| compound | symmetry | case | method | third- to second-order force ratio F3/F2 in percent at classical thermal displacements | four-phonon scattering as a percentage of all scattering of heat-carrying phonons | coherence contribution to lattice thermal conductivity in percent |
|---|---|---|---|---|---|---|
| HfSnO4 | I41md | 300 K | DFT-r2SCAN | 14 | 4 | 2 |
| Mn2WSe4 | P1 | 300 K | DFT-r2SCAN | 19 | 3 | 3 |
| Cu2Al6O5(BO3)4 | Cm | 600 K | DFT-r2SCAN | 17 | 25 | 55 |
| MnTi2SbO8 | Cmmm | 300 K | r2SCAN+U | 14 | 6 | 6 |
| AuInS2 | R-3m | 300 K | DFT-r2SCAN | 19 | 9 | 1 |
| CoFeCrO4 | Imma | 600 K | r2SCAN+U | 23 | 7 | 5 |
| CaV2O(PO4)2 | Pnma | at 600 K | r2SCAN+U | 19 | 32 | 62 |
| MgAlON | Pca21 | at 600 K | DFT-r2SCAN | 20 | 8 | 3 |
| Sc2CF2 | R-3m | at 600 K | r2SCAN+rVV10 | 21 | 10 | 4 |
| Li7SbO6 | R3 | 300 K | DFT-r2SCAN | 17 | 6 | 15 |
| Ra3In2O5Cl2 | I4/mmm | 300 K | DFT-r2SCAN | 18 | 13 | 10 |
| Cs3Re3S4I4 | Fm-3m | 300 K | r2SCAN+rVV10 | 13 | 13 | 31 |
| AuAl5S8 | F-43m | 300 K | DFT-r2SCAN | 16 | 11 | 17 |
| BaNi2S4 | P21/m | 600 K | DFT-r2SCAN | 25 | 10 | 8 |
| Mg2ZnSeS2 | Cmc21 | at 300 K | DFT-r2SCAN | 21 | 9 | 1 |
| Sr5Si2P6 | Pbam | at 600 K | r2SCAN+rVV10 | 27 | 9 | 13 |